- double perovskite NiMnSc2O6: Boltzmann equation in r²SCAN (remark: without scattering by spins) κ_ph anisotropy ratio (max/min, 300 K, r2SCAN-BTE) 1.12, minimum principal component of κ_ph(300 K) from the BTE at the r²SCAN level 4.41 W/m·K, orientation-averaged phonon thermal conductivity at 300 K from r²SCAN Boltzmann transport calculations 4.75 W/m·K